First-principles data

LAK on r2SCAN geometries run on amorphous InGaZnO4 of low density (5.53 g/cm³), Zn atom (neighbours O at 1.84 and 1.86 Å; nearest metal Ga at 2.56 Å; 1.8 Å from the defect) at an O vacancy (charge +1; the missing O was bonded to 2 Ga and 2 Zn; nearest metals Zn at 1.8 Å, Ga at 2.1 Å, Ga at 2.4 Å, Zn at 2.6 Å and Ga at 3.1 Å) (remark: not checked against measurements; a learned potential made the glass; the isotropic part lacks core polarization; this form is never the stable one in HSE06) finished: a_iso(⁶⁷Zn) = 177 MHz, principal value of A(⁶⁷Zn) with the smallest magnitude = 159 MHz, ⁶⁷Zn hyperfine principal value (intermediate in magnitude) = 171 MHz, ⁶⁷Zn hyperfine coupling Azz (largest-magnitude principal value) = 199 MHz
LAK on r2SCAN geometries run on amorphous Ga-Zn mixed oxide with a molar Ga-to-Zn ratio of 1:5, Zn atom (neighbours O at 1.96, 1.99, 2.13 and 2.22 Å; H at 1.86 Å; nearest metal Zn at 2.77 Å; 1.86 Å from the defect) at an O vacancy holding one H (charge 0; as H on metal; the missing O was bonded to 4 Zn; nearest metals Zn at 1.9 Å, Zn at 1.9 Å, Zn at 1.9 Å, Zn at 2.7 Å and Zn at 2.9 Å) (remark: not checked against measurements; a learned potential made the glass; it may ionize in a larger cell; the isotropic part lacks core polarization; this form is never the stable one in HSE06) finished: a_iso(⁶⁷Zn) = 32.1 MHz, principal value of A(⁶⁷Zn) with the smallest magnitude = 29.9 MHz, ⁶⁷Zn hyperfine principal value (intermediate in magnitude) = 30.7 MHz, ⁶⁷Zn hyperfine coupling Azz (largest-magnitude principal value) = 35.7 MHz
HSE06 on r2SCAN geometries run on amorphous Ga-Zn mixed oxide with a molar Ga-to-Zn ratio of 1:1, Zn atom (neighbours O at 1.92, 1.98, 1.99 and 2.05 Å; H at 1.79 Å; nearest metal Ga at 2.96 Å; 1.79 Å from the defect) at interstitial H (charge 0; as H on metal; nearest metals Zn at 1.8 Å, Zn at 1.9 Å, Zn at 2.2 Å, Zn at 2.6 Å and Zn at 2.8 Å) (remark: a learned potential made the glass; the structure isn't a minimum in HSE06; the isotropic part lacks core polarization; this form is never the stable one in HSE06) finished: a_iso(⁶⁷Zn) = -43.5 MHz, principal value of A(⁶⁷Zn) with the smallest magnitude = -26.5 MHz, ⁶⁷Zn hyperfine principal value (intermediate in magnitude) = -44.9 MHz, ⁶⁷Zn hyperfine coupling Azz (largest-magnitude principal value) = -58.9 MHz